Compound, Symmetry, System, Functional, Three times the bulk modulus (3B) [GPa]
cadmium telluride, F-43m, "triaxial tension, σ1 = σ2 = σ3", r2SCAN, 121